Computed values

HSE06+SOC predicts that electron carriers in K2SiP2 (space group #72) has a maximum S²σ/τ at 600 K for abs(S) ≥ 100 μV/K of 22 ×10¹⁰ W/(m K² s).
r2SCAN gives wurtzite GaAs (space group #186) a nonpolar reference energy per atom above the polar state of 388 meV per atom.
PBEsol+SOC gives Sn5Rh6B2 (space group #189) a temperature coefficient of resistance (TCR) at 300 K of 0.37 % per K, a specific electrical resistance at 77 K of 3.3 uOhm cm, a resistivity of a 8 nm nanowire along the most favorable of the three axes at 300 K of 48 uOhm cm, a current-weighted MFP at 300 K of 12 nm, a Drude scattering time τ at 300 K of 22 fs and an electronic heat conductivity λ_e at 300 K by the Wiedemann–Franz–Lorenz law of 35 W/m·K.
r2SCAN+SOC predicts that SiTe (space group #36) (remark: The undoped crystal's own electrons and holes change the coefficient by 10 μV/K or more up to 10¹⁸ per cm³ at 600 K and up to 10¹⁹ at 900 K, and the second set's often at heavier doping and lower temperature too. Those values, of which some even have their sign reversed, hang on the gap, and on giving electrons and holes the same relaxation time. r2SCAN usually makes a gap too narrow. HSE06 gives these bands a gap of 0.91 eV) has a Seebeck coefficient along c at zero doping and T = 300 K of -236 μV K⁻¹, a Seebeck coefficient along c at zero doping and T = 600 K of -160 μV K⁻¹ and a Seebeck coefficient along c at zero doping and T = 900 K of -120 μV K⁻¹.
r2SCAN+SOC gives Bi3O2S3 (space group #139) (remark: The undoped crystal's own electrons and holes change the coefficient by 10 μV/K or more up to 10¹⁹ per cm³ at 300 K, up to 10²⁰ at 600 K and up to 10²¹ at 900 K, and the second set's often at heavier doping and lower temperature too. Those values, of which some even have their sign reversed, hang on the gap, and on giving electrons and holes the same relaxation time. r2SCAN usually makes a gap too narrow. HSE06 gives these bands a gap of 0.36 eV) an undoped a-axis Seebeck coefficient at 300 K of -182 μV K⁻¹, an undoped a-axis Seebeck coefficient at 600 K of -104 μV K⁻¹ and an undoped a-axis Seebeck coefficient at 900 K of -80 μV K⁻¹.
HSE06+SOC gives holes in 3R-MoSeS a max. power factor/τ (T = 300 K) of 3.7 ×10¹⁰ W/(m K² s), a max. power factor/τ (T = 600 K) of 11 ×10¹⁰ W/(m K² s) and a max. power factor/τ (T = 900 K) of 25 ×10¹⁰ W/(m K² s).
r2SCAN+rVV10 predicts that antifluorite K2S has an average on-site harmonic force constant for potassium of 34 N/m and an average on-site harmonic force constant for sulfur of 53 N/m.
r2SCAN gives SrGe2O5 (space group #2) an electron Fröhlich coupling constant of 1.68, a polaron binding energy for electrons of 114 meV, a m*_pol (electron) of 0.48 m_e, a valence-band Fröhlich constant of 5.27, a hole polaron binding energy of 383 meV and an average longitudinal optical (LO) phonon energy of 67 meV.